The recoil ejection of Si from the surface of α-cristobalite SiO2(101) with 4.9 single silanols per nm², then modified (OH replaced by Cl: 1.2 per nm²) (Si knocked outward at 0° to the surface normal, starting 2.77 Å below the highest atom, 4 Si-O bonds to the substrate, 1.63 nm² supercell at 0 K) was studied in r2SCAN meta-GGA, where its mean Si-O bond length between it and the substrate before the kick equals 1.62 angstrom, its pre-kick Bader charge of the kicked Si equals 3.24 e and its average QTAIM charge of the O atoms directly bonded to it before the impulse equals -1.62 e.